Computed values

At the LAK on r2SCAN geometries level, a Ga atom (neighbours O at 1.83, 1.86 and 1.86 Å; nearest metal Zn at 2.88 Å; 1.87 Å from the defect) with the most spin in its sphere at an O vacancy (charge +1; the missing O was bonded to 1 In, 1 Ga and 2 Zn; nearest metals Ga at 1.9 Å, Zn at 2.0 Å, Zn at 2.3 Å, In at 2.5 Å and Zn at 3.0 Å) in amorphous InGaZnO4 generated with a cooling rate of 3 K/ps (remark: a learned potential made the glass; this form is never the stable one in HSE06) shows a s-channel spin population in the atom's projector augmented-wave sphere of 0.071 electrons, a p contribution to the atom's net spin in its projector augmented-wave (PAW) sphere of 0.083 electrons and an atomic d spin population ρd within the PAW radius of 0.012 electrons.